Within DD-PBE0, interstitial H in loosely packed, low-density amorphous InGaZnO4 (5.24 g/cm³) (sample #1 (168 atoms), Fermi level at the CBM, relative to ½H2) (remark: a learned potential made the glass; not checked against measurements) is found to have a formation energy at the most stable site (charge +1) of -0.06 eV, a formation energy at the most stable site (charge -1, counting only the hydride at -1) of -0.55 eV and a formation energy at the most stable site (charge -1, as a hydroxyl beside two trapped electrons) of -1.23 eV.